{"compound": "single manganese adatom on aluminum (111) subjected to 1.5% in-plane biaxial compression", "method": "PBEsol", "remark": "not checked against measurements", "lowest-barrier direction's hop activation energy [eV]": 0.038}
{"compound": "single W adatom on Cu(111) with Sb in a quarter of its top layer", "method": "r2SCAN+rVV10", "remark": "not checked against measurements; the adatom is metastable, as it's lower once it enters or rearranges the surface; functionals disagree on its spin; the added element's arrangement is assumed", "lowest-barrier direction's hop activation energy [eV]": 0.412, "E_exch, barrier for swapping with a top-layer atom [eV]": 0.730}
{"compound": "single molybdenum adatom on platinum (111) subjected to 3% in-plane biaxial compression", "method": "RPBE", "remark": "not checked against measurements; functionals disagree on its spin", "lowest-barrier direction's hop activation energy [eV]": 0.133}
{"compound": "single Si adatom on Si(100)-(2×1), with one H on each dimer atom", "method": "PBEsol", "remark": "the same calculation in r2SCAN+rVV10 missed its lab check on barriers; the adatom is metastable, as it's lower once it enters or rearranges the surface; it may sink or react before it hops; it has partly or wholly broken a bond of the surface", "lowest-barrier direction's hop activation energy [eV]": 0.833, "adatom migration barrier for hopping in the second most favourable direction [eV]": 0.933}
{"compound": "isolated copper adatom on the (111) surface of gold subjected to 1.5% tensile biaxial strain", "method": "r2SCAN+rVV10", "remark": "not checked against measurements", "lowest-barrier direction's hop activation energy [eV]": 0.117, "E_exch, barrier for swapping with a top-layer atom [eV]": 0.702}
{"compound": "single Pt adatom on the Mo(100) surface", "method": "r2SCAN+rVV10", "remark": "this method missed its lab check on barriers; the slab's magnetism may be an artefact", "lowest-barrier direction's hop activation energy [eV]": 0.946, "adatom migration barrier for hopping in the second most favourable direction [eV]": 1.104}
{"compound": "single Cr adatom on the Ag(100) surface", "method": "PBEsol", "remark": "the same calculation in r2SCAN+rVV10 missed its lab check on barriers", "lowest-barrier direction's hop activation energy [eV]": 0.543, "E_exch, barrier for swapping with a top-layer atom [eV]": 0.661}